Formula	System	Method	Electron affinity (EA) [eV]
MoS2 (moly disulfide)	2D form, bilayer, parallel stacking, S over S	HSE06	3.95